GaZnIr2 (P4/mmm), Ga_Zn^0 center, 32-atom cell, from the pure elements by MACE-MPA-0 (machine-learned potential) => energy of formation -0.58 eV
In5ZnPd6 (C2/m), (010) facet, 20.5 Å film by GGA-PBEsol => work function φ 4.56 eV